ZnPd2Mg (I4/mmm, no. 139), neutral antisite Pd on the Zn sublattice, periodic cell with 32 atoms / r²SCAN+SOC / density of states within about 0.4 eV of the Fermi level 0.238 states/eV per atom
Ga12FeMn (Amm2, no. 38), substitutional Al on the Ga site (next to 1 Fe and 10 Ga), substituted fraction x = 1/24 / LDA (remark: doubtful: the cells may differ in a second way, such as a distortion that only some of them made, so their differences needn't come from the stated change) / density of states within about 0.4 eV of the Fermi level 0.374 states/eV per atom
Au6GeBi2 (P-3), Mn substituting for Bi, 1 in 6 / HSE06 / density of states within about 0.4 eV of the Fermi level 0.289 states/eV per atom / spin polarisation near the Fermi level -0.18 % / net spin moment of the cell 4.65 μB / largest spin moment on one atom 4.645 μB
PdAu4In2 (Cmmm) / HSE12s / density of states within about 0.4 eV of the Fermi level 0.306 states/eV per atom
ScRhSi3 (Cmmm), Pt substituting for Rh, 25% Pt / r²SCAN+D3(BJ)+SOC / density of states within about 0.4 eV of the Fermi level 0.350 states/eV per atom
Fe2Si (P-3m1, no. 164) / HSE12s / density of states within about 0.4 eV of the Fermi level 0.315 states/eV per atom / spin polarisation near the Fermi level -42.55 % / largest spin moment on one atom 3.140 μB
Am2AsP (P4/mmm) / PBEsol / density of states within about 0.4 eV of the Fermi level 2.165 states/eV per atom / spin polarisation near the Fermi level 95.13 % / shear modulus (Hill average) 47.95 GPa / Young's modulus (Hill average) 119.6 GPa / largest spin moment on one atom 5.801 μB / energy of mixing from AmP and AmAs in the Fm-3m structure 13.08 meV/atom
Mo5TiTa2 (Fmmm, no. 69) / PBEsol / density of states within about 0.4 eV of the Fermi level 0.750 states/eV per atom
Mg4RhAg (P4/mmm) / MS-PBEl / density of states within about 0.4 eV of the Fermi level 0.283 states/eV per atom
Rh12Ce4Si (Im-3m, no. 229), neutral Ce vacancy, periodic cell with 34 atoms / HSEsol / density of states within about 0.4 eV of the Fermi level 0.722 states/eV per atom
InPd2Pt (P4/mmm, no. 123) / PBEsol / density of states within about 0.4 eV of the Fermi level 0.764 states/eV per atom / shear modulus (Hill average) 58.22 GPa / Young's modulus (Hill average) 158.5 GPa / elastic constant C11 238.0 GPa / elastic constant C12 163.6 GPa / elastic constant C13 170.7 GPa
ZnAgAu6Sr2 (C2/m, no. 12), neutral Au vacancy (site 2 of 2), periodic cell with 30 atoms / r²SCAN+D3(BJ) / density of states within about 0.4 eV of the Fermi level 0.351 states/eV per atom
Cu3Rh2CoZr3Si6 (F222, no. 22) / r2SCAN / density of states within about 0.4 eV of the Fermi level 0.521 states/eV per atom / energy of mixing from ZrRhCuSi2 and ZrCoCuSi2 in the I-4m2 structure 3.028 meV/atom
Hf2Zr2NbS10 (P-3m1), neutral Nb interstitial, 45-atom cell / optB88-vdW / density of states within about 0.4 eV of the Fermi level 0.363 states/eV per atom
GaRhZr4 (I422, no. 97), neutral antisite Rh on the Zr sublattice, periodic cell with 24 atoms / HSE06 / density of states within about 0.4 eV of the Fermi level 0.781 states/eV per atom
AgNi3Ca2Sb4 (P-4m2, no. 115), substitutional Pt on the Ag site, substituted fraction x = 1/4 / HISS / density of states within about 0.4 eV of the Fermi level 0.338 states/eV per atom
antiperovskite Co4N, substitutional Cu on the Co site (12-fold site), substituted fraction x = 1/32 / TM / density of states within about 0.4 eV of the Fermi level 0.975 states/eV per atom / spin polarisation near the Fermi level -71.23 % / net spin moment of the cell 48.66 μB / largest spin moment on one atom 2.004 μB
RhFeLa2Ge4 (Pm, no. 6) / SCAN+rVV10 / density of states within about 0.4 eV of the Fermi level 0.425 states/eV per atom
CrTa2S6 (P-31m, no. 162) / r2SCAN / density of states within about 0.4 eV of the Fermi level 0.335 states/eV per atom / spin polarisation near the Fermi level -45.15 % / largest spin moment on one atom 2.693 μB
GaIn5Ca2 (I4/mmm, no. 139) / MVS / density of states within about 0.4 eV of the Fermi level 0.425 states/eV per atom
hexagonal MgB2, substitutional Nb on the Mg site, Nb doping level: 25% / optPBE-vdW / density of states within about 0.4 eV of the Fermi level 0.289 states/eV per atom
Al3PtCa2 (R-3m, no. 166), substitutional Mg on the Ca site, Mg doping level: 12.5% / optB88-vdW / density of states within about 0.4 eV of the Fermi level 0.453 states/eV per atom
HfSnSe2Te2 (P3m1), Br substituting for Te (next to 3 Hf), 1 in 8 / rev-vdW-DF2 / density of states within about 0.4 eV of the Fermi level 0.405 states/eV per atom
FeW2B2 (P4/mbm, no. 127), substitutional C on the B site, substituted fraction x = 1/12 / HSE06 / density of states within about 0.4 eV of the Fermi level 0.338 states/eV per atom / spin polarisation near the Fermi level 14.38 % / net spin moment of the cell 16.5 μB / largest spin moment on one atom 2.646 μB